DFT results

orthorhombic RuNi4 [#71], (010) surface plane, 3.5 Å thick
functional: DFT-PBEsol
calculated energy gap: 0.00 eV

Ac2S2Te [P-3m1]
functional: DFT-PBEsol
lowest zone-center optical phonon frequency (negative if imaginary): 61.47 cm⁻¹

rhombohedral RhTeS2 [#166], (11-20) surface plane, 8.8 Å thick
functional: r2SCAN+D3(BJ)-ATM+SOC
work function Φ: 4.90 eV

monoclinic Zr3Si2Ge [#15]
functional: mBEEF
remark: doubtful: it includes the strain energy of another functional's geometry
ΔEf: -0.89 eV per atom

TaW4Ir5 [P4/mmm], (110) surface, 3.9 Å film
functional: DFT-r2SCAN
DOS within ~0.2 eV of EF: 0.871 states/eV per atom

orthorhombic CsIn3 [#22], neutral In-site vacancy (V_In) (6-fold site), In-rich case, periodic cell with 24 atoms
functional: DFT-HSE06
remark: doubtful: it includes the strain energy of another functional's geometry
defect formation enthalpy ΔHf: 1.16 eV

trigonal Ta2NbWCo8 [#156], neutral Ta-site vacancy (V_Ta) (next to 12 Co, 3 Ta and 1 W), cell size N_atoms = 36
functional: DFT-r2SCAN
DOS within ~0.4 eV of EF: 1.072 states/eV per atom
electron spin polarization in an energy window around EF: -28.15 %
net spin magnetic moment per cell: 40.92 Bohr magnetons
largest single-site spin moment (m_max): 1.796 Bohr magnetons

Bi2Te3-type In2Te3 [R-3m], Y substituting for In, 1 in 14
functional: PET-OMat-S (machine-learned potential)
remark: doubtful: it includes the strain energy of another functional's geometry
substitution energy: -2.94 eV